Computed values

α-alumina, Hf_Al-N_O, most stable configuration of each charge state
functional: HSE06 hybrid DFT
remark: not checked against measurements
charge-state transition level (1+/0) referenced to the VBM: 2.15 eV
rate of change with pressure of E_T − E_V for the (+1/0) level: 0 meV/GPa
pressure coefficient of the (+1/0) transition level relative to the conduction band, as depth below the CBM: 51 meV/GPa

silicon carbodiimide nitride (Aea2), point defect Ta_Si
functional: r2SCAN with HSE06 band edges
remark: spin-orbit coupling matters here, and is left out; less sure for a partly filled d or f shell; a charge may not be stable; an unsure finite-size correction; the carriers may be the host's own; the host's gap may be too narrow; this method missed its lab check
charge-state transition level (2−/3−) referenced to the VBM: 5.68 eV
charge-state transition level (2−/3−) under the CBM: 0.09 eV

wurtzite aluminum nitride (P6₃mc), Ge_Al-Li_Al, most stable configuration of each charge state
functional: DD-r2SCAN
remark: not checked against measurements
charge-state transition level (0/1−) referenced to the VBM: 1.90 eV
rate of change with pressure of E_T − E_V for the (0/-1) level: -2 meV/GPa
pressure coefficient of the (0/-1) transition level relative to the conduction band, as depth below the CBM: 46 meV/GPa

rutile GeO2 (P42/mnm), interstitial Pd
functional: G0W0@r2SCAN + r2SCAN relaxation energies
remark: a lower state may be missing; less sure for a partly filled d or f shell; an unsure finite-size correction; the host's gap may be too narrow; not converged with the cell's size; not checked against measurements
charge-state transition level (4+/3+) referenced to the VBM: 0.67 eV
charge-state transition level (3+/2+) referenced to the VBM: 1.90 eV

monoclinic hafnium oxide (P2₁/c), C_O-Ta_Hf, most stable configuration of each charge state
functional: HSE06 hybrid DFT
remark: not checked against measurements
charge-state transition level (1−/2−) referenced to the VBM: 5.53 eV
rate of change with pressure of E_T − E_V for the (-1/-2) level: 21 meV/GPa
pressure coefficient of the (-1/-2) transition level relative to the conduction band, as depth below the CBM: -21 meV/GPa

h-boron nitride, point defect Cuᵢ
functional: HSE06 hybrid DFT
remark: a lower state may be missing; less sure for a partly filled d or f shell; a charge may not be stable; the host's gap may be too narrow; this method missed its lab check
charge-state transition level (1+/0) referenced to the VBM: 4.36 eV
charge-state transition level (1+/0) under the CBM: 1.15 eV
charge-state transition level (0/1−) referenced to the VBM: 4.55 eV
charge-state transition level (0/1−) under the CBM: 0.97 eV

MgZn₃Se₄ (P4̄3m), point defect W_Zn, alloy with ordered site occupancies
functional: HSE06 hybrid DFT
remark: spin-orbit coupling matters here, and is left out; less sure for a partly filled d or f shell; the host's gap may be too narrow
charge-state transition level (2+/1+) referenced to the VBM: 1.25 eV
charge-state transition level (2+/1+) under the CBM: 1.39 eV
charge-state transition level (1+/0) referenced to the VBM: 1.90 eV
charge-state transition level (1+/0) under the CBM: 0.73 eV

hexagonal gallium nitride, In_Ga-Gaᵢ, most stable configuration of each charge state
functional: DD-r2SCAN
remark: not checked against measurements
charge-state transition level (3+/1+) referenced to the VBM: 2.32 eV
rate of change with pressure of E_T − E_V for the (+3/+1) level: 15 meV/GPa
pressure coefficient of the (+3/+1) transition level relative to the conduction band, as depth below the CBM: 23 meV/GPa

Al₂SbAs (P4̄m2), point defect Li_Al, alloy with ordered site occupancies
functional: DD-RSH-CAM
remark: spin-orbit coupling matters here, and is left out
charge-state transition level (0/1−) referenced to the VBM: 0.46 eV
charge-state transition level (0/1−) under the CBM: 0.96 eV
charge-state transition level (1−/2−) referenced to the VBM: 0.77 eV
charge-state transition level (1−/2−) under the CBM: 0.65 eV

zinc-blende ZnSe (F4̄3m), point defect Kᵢ
functional: r2SCAN with HSE06 band edges + a hydrogenic model with r2SCAN's band mass
remark: a lower state may be missing; the host's gap may be too narrow
charge-state transition level (1+/0) referenced to the VBM: 2.40 eV
charge-state transition level (1+/0) under the CBM: 0.02 eV

cubic aluminum antimonide, point defect Pd_Al
functional: DD-RSH-CAM
remark: spin-orbit coupling matters here, and is left out; less sure for a partly filled d or f shell
charge-state transition level (1+/0) referenced to the VBM: 0.25 eV
charge-state transition level (1+/0) under the CBM: 1.54 eV
charge-state transition level (0/1−) referenced to the VBM: 0.63 eV
charge-state transition level (0/1−) under the CBM: 1.16 eV
charge-state transition level (1−/2−) referenced to the VBM: 1.10 eV
charge-state transition level (1−/2−) under the CBM: 0.69 eV

PZT 50/50 (R3m), point defect Fe_Zr
functional: DD-RSH-CAM
remark: less sure for a partly filled d or f shell; this method missed its lab check
charge-state transition level (2+/1−) referenced to the VBM: 0.49 eV
charge-state transition level (2+/1−) under the CBM: 3.93 eV
charge-state transition level (1−/2−) referenced to the VBM: 3.01 eV
charge-state transition level (1−/2−) under the CBM: 1.41 eV

ferroelectric orthorhombic zirconia, point defect In_Zr
functional: HSE06 hybrid DFT
remark: the host's gap may be too narrow; not checked against measurements
charge-state transition level (1+/1−) referenced to the VBM: 0.93 eV

low quartz (silica), Al_Si-Liᵢ, most stable configuration of each charge state
functional: HSEsol
remark: not checked against measurements
charge-state transition level (1+/0) referenced to the VBM: 0.24 eV
rate of change with pressure of E_T − E_V for the (+1/0) level: 17 meV/GPa
pressure coefficient of the (+1/0) transition level relative to the conduction band, as depth below the CBM: 87 meV/GPa

rhombohedral LaAlO3 (R-3c), Y on Al's site
functional: HSE06 hybrid DFT
remark: r2SCAN misplaces the host's 4f levels; the host's gap may be too narrow
charge-state transition level (1+/0) referenced to the VBM: 0.32 eV
charge-state transition level (1+/0) under the CBM: 5.16 eV

IGZO (P2/m), Al_Ga-V_Ga, no cation disorder, net spin moment per supercell 1 μB in charge state 0 and 0 μB in charge state -1
functional: HISS
remark: one charge is never the lowest (negative U); this method missed its lab check
charge-state transition level (0/1−) referenced to the VBM: 2.45 eV
charge-state transition level (0/1−) under the CBM: 1.60 eV

hafnium silicate (I4₁/amd), point defect Coᵢ
functional: HSE06 hybrid DFT
remark: a lower state may be missing; less sure for a partly filled d or f shell; the host's gap may be too narrow; this method missed its lab check
charge-state transition level (0/1−) referenced to the VBM: 5.95 eV
charge-state transition level (0/1−) under the CBM: 1.29 eV
charge-state transition level (1−/2−) referenced to the VBM: 6.43 eV
charge-state transition level (1−/2−) under the CBM: 0.82 eV
charge-state transition level (2−/3−) referenced to the VBM: 6.67 eV
charge-state transition level (2−/3−) under the CBM: 0.58 eV

InAlP₂ (P4̄m2), point defect F_P
functional: G0W0@r2SCAN + r2SCAN relaxation energies
remark: a charge may not be stable; not converged with the cell's size; not checked against measurements
charge-state transition level (1−/2−) referenced to the VBM: 2.32 eV

an extra Co atom in amorphous ZnSnO3, mean over cells' lowest sites
functional: r2SCAN meta-GGA
remark: not checked against measurements; a learned potential made the glass; charge or spin leaves the guest in some cells
charge-state transition level (3+/2+) referenced to the VBM: 0.56 eV

rhombohedral bismuth telluride (R3̄m), point defect Niᵢ
functional: HSE06 hybrid DFT
remark: a lower state may be missing; spin-orbit coupling matters here, and is left out; less sure for a partly filled d or f shell; a charge may not be stable; this method missed its lab check
charge-state transition level (2+/1+) referenced to the VBM: 0.16 eV
charge-state transition level (2+/1+) under the CBM: 0.71 eV

beta-Si3N4 (P63/m), Mg on Si's site next to Si on N's site, on the N site with 3 Si neighbours at a mean 1.73 Å, net spin 1 μB at charge +2 and 0 μB at charge +1, in a metastable form at charge +2
functional: HISS
remark: this method missed its lab check
charge-state transition level (2+/1+) referenced to the VBM: 2.04 eV
charge-state transition level (2+/1+) under the CBM: 4.58 eV

diamond cubic Si (Fd-3m), C on Si's site next to interstitial N, net spin 0 μB at charge +1 and 1 μB at charge 0
functional: HISS
remark: this method missed its lab check
charge-state transition level (1+/0) referenced to the VBM: 0.63 eV
charge-state transition level (1+/0) under the CBM: 0.80 eV

cubic strontium titanate (Pm3̄m), point defect As_O
functional: r2SCAN with HSE06 band edges
remark: a charge may not be stable; the host's gap is unsure; this method missed its lab check
charge-state transition level (6+/5+) referenced to the VBM: 0.70 eV
charge-state transition level (6+/5+) under the CBM: 2.63 eV

cubic scandium oxide (Ia3̄), point defect Siᵢ
functional: HSE06 hybrid DFT
remark: a lower state may be missing; a charge may not be stable; the host's gap may be too narrow; this method missed its lab check
charge-state transition level (2+/1+) referenced to the VBM: 4.56 eV
charge-state transition level (2+/1+) under the CBM: 1.15 eV
charge-state transition level (1+/0) referenced to the VBM: 4.57 eV
charge-state transition level (1+/0) under the CBM: 1.15 eV

GaAl₇N₈ (Cm), point defect B_Al, ordered compound, not a random alloy, Wyckoff site 4b, 4 × N at d_avg = 1.89 Å
functional: HSE06 hybrid DFT
remark: the host's gap may be too narrow
charge-state transition level (1+/0) referenced to the VBM: 0.51 eV
charge-state transition level (1+/0) under the CBM: 4.72 eV

hexagonal lanthanum oxide, point defect Sn_La, spin-polarized, total moment 1 μB at charge state 0 and 0 μB at charge state -1
functional: HISS
remark: one charge is never the lowest (negative U); this method missed its lab check
charge-state transition level (0/1−) referenced to the VBM: 3.30 eV
charge-state transition level (0/1−) under the CBM: 2.59 eV

trigonal yttrium oxyfluoride, point defect Agᵢ
functional: r2SCAN with HSE06 band edges
remark: a lower state may be missing; less sure for a partly filled d or f shell; an unsure finite-size correction; the carriers may be the host's own; a charge may not be stable; the host's gap may be too narrow
charge-state transition level (3+/2+) referenced to the VBM: 0.70 eV
charge-state transition level (3+/2+) under the CBM: 5.94 eV

beta-Ga2O3 (C2/m), Se on O's site, on the O site with 3 Ga neighbours at a mean 1.91 Å, net spin 1 μB at charge +1 and 0 μB at charge 0
functional: r2SCAN meta-GGA
remark: one charge is never the lowest (negative U); this method missed its lab check
charge-state transition level (1+/0) referenced to the VBM: 0.72 eV
charge-state transition level (1+/0) under the CBM: 2.30 eV

Ge4Se3S (P-1), substitutional Er on the Ge site, ordered alloy, host site 2i (neighbors: 1 × S, 2 × Se, ⟨d⟩ = 2.53 Å)
functional: r2SCAN+rVV10 with HSE06 band edges + a hydrogenic model with r2SCAN's band mass
remark: this method missed its lab check; 4f levels left out
charge-state transition level (1+/0) referenced to the VBM: 1.44 eV
charge-state transition level (1+/0) under the CBM: 0.01 eV

GaAl₃P₄ (P4̄3m), point defect Ruᵢ, alloy with ordered site occupancies
functional: DD-RSH-CAM
remark: a lower state may be missing; less sure for a partly filled d or f shell; this method missed its lab check
charge-state transition level (2+/1+) referenced to the VBM: 0.75 eV
charge-state transition level (2+/1+) under the CBM: 1.71 eV
charge-state transition level (1+/0) referenced to the VBM: 1.28 eV
charge-state transition level (1+/0) under the CBM: 1.18 eV

extra Sr atom in phosphosilicate glass with one P to eight Si, averaged over the lowest-energy site in each cell
functional: PBEsol on r2SCAN geometries
remark: not checked against measurements; the glass is a bond-switching model; a charge between them is left out, as it didn't stay on the guest
charge-state transition level (2+/0) referenced to the VBM: 2.94 eV

Mg3CdTe4 (P-43m), interstitial W, an ordered alloy
functional: r2SCAN+rVV10 with HSE06 band edges
remark: a lower state may be missing; spin-orbit coupling matters here, and is left out; less sure for a partly filled d or f shell; the host's gap may be too narrow
charge-state transition level (2+/1+) referenced to the VBM: 1.43 eV
charge-state transition level (2+/1+) under the CBM: 1.32 eV
charge-state transition level (1+/0) referenced to the VBM: 1.78 eV
charge-state transition level (1+/0) under the CBM: 0.97 eV